Simulation summary

Compound; Symmetry; System; Functional; Result
KCuSe; P63/mmc; neutral K interstitial, 24-atom cell; DFT (r2SCAN); "calculated largest eigenvalue gap in the neighborhood of the Fermi level 0.511 eV; calculated energy gap between occupied and unoccupied states 0.000 eV"
AcTlSe2; R-3m, no. 166; (11-20) slab, 4.5 Å thick film; hybrid DFT (HSE06); calculated band gap 2.86 eV
CdHg3Zn2S6; P3m1, no. 156; neutral vacant S site (site 1 of 6), 36-atom supercell, referenced to the pure elements; DFT (r2SCAN); defect formation enthalpy ΔHf 1.69 eV
YbPtGe; Pnma, no. 62; (001) slab, 11.2 Å thick film; DFT-PBEsol; electron work function 3.05 eV
WRh8; I4/mmm, no. 139; (110) slab, 11.4 Å thick film; hybrid DFT (HSE06); electron work function 4.79 eV
CoAg3Cu2; P3m1; (11-20) surface, 6.8 Å film; DFT (r2SCAN); magnetization M 0.32 μB per atom
MoMnNi14; P4/mmm; neutral Mn-on-Ni antisite (site 2 of 5), 32-atom cell, from the pure elements; DFT (r2SCAN); defect formation enthalpy ΔHf -0.76 eV
Ag8Cu; R-3; (0001) surface, 20.8 Å film; r2SCAN+SOC; electron work function 4.35 eV